First-principles data

Q: What does r2SCAN give for Ti6PtTe2 [P-62m, hexagonal]?
A: The volume is 18.1 Å³/atom.

Task: estimate the r2SCAN+rVV10 result for SnAs4S7 [P21/m, monoclinic].
Answer: volume 22.4 Å³/atom

Q: What does r2SCAN give for CuZnF5 [C2/c, monoclinic]?
A: The volume is 11.7 Å³/atom.

Task: estimate the r2SCAN result for La3Y2Sn3 [P63/mcm, hexagonal].
Answer: volume 32.2 Å³/atom

Q: What does r2SCAN+rVV10 give for PrNdH2I4 [P-6m2, hexagonal]?
A: The volume is 28.7 Å³/atom.

Q: What does r2SCAN give for La2Pd4AgSb3 [P-4m2]?
A: The volume is 22.3 Å³/atom.

Q: What does r2SCAN give for Na2LaTcN4 [Pmn21, orthorhombic]?
A: The volume is 16.8 Å³/atom.

Task: estimate the r2SCAN result for Sc3BSe6 [Cmc21, orthorhombic].
Answer: volume 21.7 Å³/atom

Task: estimate the r2SCAN result for CaPtIn4 [Cmcm, orthorhombic].
Answer: volume 23.6 Å³/atom

Task: estimate the r2SCAN result for Li2CoCrS4 [C2/m, monoclinic].
Answer: volume 15.0 Å³/atom

Task: estimate the r2SCAN result for Sc6C2NS2 [C2/m, monoclinic].
Answer: volume 15.7 Å³/atom

Q: What does r2SCAN give for Sr2NiCu6Zn [C2/m, monoclinic]?
A: The volume is 18.2 Å³/atom.

Q: What does r2SCAN+rVV10 give for Na3La2CeS6 [C2/m]?
A: The volume is 24.9 Å³/atom.

Q: What does r2SCAN give for MnCu4Zn [P4/mmm]?
A: The volume is 12.4 Å³/atom.

Q: What does r2SCAN give for NaCuZr2Se5 [Cmcm]?
A: The volume is 24.0 Å³/atom.

Q: What does r2SCAN+rVV10 give for Li4RaBi2 [R-3m, rhombohedral]?
A: The volume is 26.8 Å³/atom.